First-principles data

Formula  Symmetry  Case  experiment  Theory  Result
Ta2Ba4K3Cs3O12  F222  (010) surface  -  band alignment in G0W0 (on r2SCAN's bands)  ionisation energy by G0W0 at the most stable face 4.64 eV; electron affinity by G0W0 -0.20 eV
lanthanum nickel cobalt oxide (La8Ni3CoO16)  C2/m  O self-interstitial  -  r2SCAN+U  binding energy of one added O atom 0.33 eV; volume that one added O atom takes up -1.0 Å³; change of the cell's net moment with one O atom added 0.00 μB; size of the change of volume on adding one O atom 1.0 Å³
thallium niobium oxide (TlNbO3)  Fd-3m  -  -  r2SCAN+rVV10  density 7.63 g/cm³; energy above competing phases 6 meV/atom; cohesive energy 5.89 eV/atom
aluminum phosphide (AlP)  Fd-3  -  AlP (F-43m): electronic permittivity = 7.54  DFT-r2SCAN  electronic permittivity by r2SCAN 4.73